{"formula": "Zn₃MgS₄", "sg": "No. 121", "xc": "GGA-PBEsol", "density [g/cm³]": 3.611, "mean distance to the nearest neighbour [Å]": 2.338, "lattice constant a [Å]": 5.435, "lattice constant c [Å]": 10.85, "mean distance from the S site to its 4 nearest neighbours [Å]": 2.353}
{"formula": "MoHfTa₂Se₈", "sg": "No. 156", "xc": "PBE+D3(BJ)", "density [g/cm³]": 8.119, "mean distance to the nearest neighbour [Å]": 2.599, "lattice constant a [Å]": 3.439, "lattice constant c [Å]": 25.32, "mean distance from the Hf site to its 6 nearest neighbours [Å]": 2.638}
{"formula": "GaInNAs", "sg": "No. 8", "xc": "r²SCAN", "density [g/cm³]": 5.977, "mean distance to the nearest neighbour [Å]": 2.153, "lattice constant a [Å]": 12.63, "lattice constant b [Å]": 3.712, "lattice constant c [Å]": 10.80, "β of the conventional cell [°]": 115.9}
{"formula": "Cd2Sn3O8", "sg": "C2/m", "xc": "GGA-PBEsol", "density [g/cm³]": 6.609, "mean distance to the nearest neighbour [Å]": 2.089, "lattice constant a [Å]": 10.84, "lattice constant b [Å]": 6.320, "lattice constant c [Å]": 5.415, "β of the conventional cell [°]": 106.1}
{"formula": "ZnGeN2", "sg": "P-6m2", "xc": "PBE+D3(BJ)", "density [g/cm³]": 5.319, "mean distance to the nearest neighbour [Å]": 1.879, "lattice constant a [Å]": 3.254, "lattice constant c [Å]": 5.653, "mean distance from the Ge site to its 3 nearest neighbours [Å]": 1.879}
{"formula": "Al₂AsSb", "sg": "No. 156", "xc": "GGA-PBEsol", "density [g/cm³]": 3.999, "mean distance to the nearest neighbour [Å]": 2.521, "lattice constant a [Å]": 4.176, "lattice constant c [Å]": 6.891, "mean distance from the Al site to its 4 nearest neighbours [Å]": 2.569}
{"formula": "PbHgLi₂", "sg": "No. 194", "xc": "GGA-PBEsol", "density [g/cm³]": 7.660, "mean distance to the nearest neighbour [Å]": 2.873, "lattice constant a [Å]": 4.900, "lattice constant c [Å]": 8.791, "mean distance from the Hg site to its 9 nearest neighbours [Å]": 3.071}
{"formula": "Co₂LiO₄", "sg": "No. 74", "xc": "GGA-PBEsol", "remark": "not the ground state", "density [g/cm³]": 5.006, "mean distance to the nearest neighbour [Å]": 1.836, "lattice constant a [Å]": 5.579, "lattice constant b [Å]": 5.630, "lattice constant c [Å]": 7.976, "mean distance from the Co site to its first shell of neighbours [Å]": 1.851}
{"formula": "HgBa₂O₃", "sg": "No. 15", "xc": "GGA-PBEsol", "density [g/cm³]": 7.638, "mean distance to the nearest neighbour [Å]": 2.320, "lattice constant a [Å]": 6.095, "lattice constant b [Å]": 11.80, "lattice constant c [Å]": 12.69, "β of the conventional cell [°]": 94.50}
{"formula": "Ru4GeC3", "sg": "R3m", "xc": "GGA-PBE", "density [g/cm³]": 8.226, "mean distance to the nearest neighbour [Å]": 2.009, "lattice constant a [Å]": 6.194, "lattice constant c [Å]": 9.350, "mean distance from the C site to its 13 nearest neighbours [Å]": 2.850}
{"formula": "Pt₂YSi₂", "sg": "No. 129", "xc": "GGA-PBEsol", "density [g/cm³]": 10.53, "mean distance to the nearest neighbour [Å]": 2.552, "lattice constant a [Å]": 4.151, "lattice constant c [Å]": 9.802, "mean distance from the Y site to its 18 nearest neighbours [Å]": 3.247}
{"formula": "Pb5CdS4Se2", "sg": "C2/m", "xc": "GGA-PBE", "density [g/cm³]": 7.327, "mean distance to the nearest neighbour [Å]": 2.870, "lattice constant a [Å]": 21.82, "lattice constant b [Å]": 4.273, "lattice constant c [Å]": 7.369, "β of the conventional cell [°]": 108.9}
{"formula": "SnMgO₃", "sg": "No. 12", "xc": "GGA-PBE", "density [g/cm³]": 5.152, "mean distance to the nearest neighbour [Å]": 2.023, "lattice constant a [Å]": 11.58, "lattice constant b [Å]": 3.219, "lattice constant c [Å]": 6.930, "β of the conventional cell [°]": 107.6}
{"formula": "BAl₂As₃", "sg": "No. 156", "xc": "GGA-PBEsol", "density [g/cm³]": 4.042, "mean distance to the nearest neighbour [Å]": 2.267, "lattice constant a [Å]": 3.801, "lattice constant c [Å]": 9.509, "mean distance from the As site to its first shell of neighbours [Å]": 2.334}
{"formula": "AlPO₄", "sg": "No. 113", "xc": "GGA-PBEsol", "density [g/cm³]": 4.182, "mean distance to the nearest neighbour [Å]": 1.721, "lattice constant a [Å]": 4.336, "lattice constant c [Å]": 5.152, "mean distance from the P site to its 6 nearest neighbours [Å]": 1.737, "experimental value": "AlPO4 (berlinite, P3121): density = 2.64 g/cm³ (natural crystal)"}
{"formula": "MoRu", "sg": "No. 156", "xc": "GGA-PBE", "density [g/cm³]": 11.02, "mean distance to the nearest neighbour [Å]": 2.690, "lattice constant a [Å]": 2.766, "lattice constant c [Å]": 13.44, "mean distance from the Mo site to its 12 nearest neighbours [Å]": 2.779}
{"formula": "Zn2SSe", "sg": "P3m1", "xc": "GGA-PBEsol", "density [g/cm³]": 4.824, "mean distance to the nearest neighbour [Å]": 2.352, "lattice constant a [Å]": 3.881, "lattice constant c [Å]": 6.380, "mean distance from the Zn site to its 4 nearest neighbours [Å]": 2.383}
{"formula": "FeB", "sg": "No. 141", "xc": "GGA-PBE", "density [g/cm³]": 6.915, "mean distance to the nearest neighbour [Å]": 1.968, "lattice constant a [Å]": 2.928, "lattice constant c [Å]": 14.93, "mean distance from the Fe site to its 7 nearest neighbours [Å]": 2.146, "experimental value": "FeB (Pnma): density = 6.706 g/cm³ (X-ray)"}
{"formula": "Cu", "sg": "No. 225", "xc": "GGA-PBEsol", "density [g/cm³]": 9.300, "mean distance to the nearest neighbour [Å]": 2.522, "lattice constant a [Å]": 3.567, "mean distance from the Cu site to its 12 nearest neighbours [Å]": 2.522, "experimental value": "density = 8.9 g/cm³ (fcc), a = 3.615 Å (fcc, precise measurement)"}
{"formula": "Ge5Si7", "sg": "Cm", "xc": "GGA-PBEsol", "density [g/cm³]": 3.676, "mean distance to the nearest neighbour [Å]": 2.373, "lattice constant a [Å]": 20.28, "lattice constant b [Å]": 3.912, "lattice constant c [Å]": 6.759, "β of the conventional cell [°]": 109.4}
{"formula": "FeGeSiO6", "sg": "P2", "xc": "DFT-LDA", "density [g/cm³]": 2.931, "mean distance to the nearest neighbour [Å]": 1.669, "lattice constant a [Å]": 5.038, "lattice constant b [Å]": 5.979, "lattice constant c [Å]": 5.323, "β of the conventional cell [°]": 116.8}
{"formula": "ZrHfBa₂O₆", "sg": "No. 225", "xc": "DFT-LDA", "density [g/cm³]": 7.479, "mean distance to the nearest neighbour [Å]": 2.237, "lattice constant a [Å]": 8.285, "mean distance from the Hf site to its 6 nearest neighbours [Å]": 2.061}
{"formula": "CoFe", "sg": "No. 166", "xc": "GGA-PBEsol", "density [g/cm³]": 8.883, "mean distance to the nearest neighbour [Å]": 2.472, "lattice constant a [Å]": 2.479, "lattice constant c [Å]": 12.10, "mean distance from the Fe site to its 12 nearest neighbours [Å]": 2.476, "experimental value": "CoFe (wairauite, Pm-3m): density = 8.23 g/cm³ (calculated from X-ray cell)"}
{"formula": "RuFe2Pd", "sg": "P4/mmm", "xc": "GGA-PBEsol", "remark": "not the ground state", "density [g/cm³]": 10.16, "mean distance to the nearest neighbour [Å]": 2.547, "lattice constant a [Å]": 2.972, "lattice constant c [Å]": 5.905, "mean distance from the Pd site to its 14 nearest neighbours [Å]": 2.764}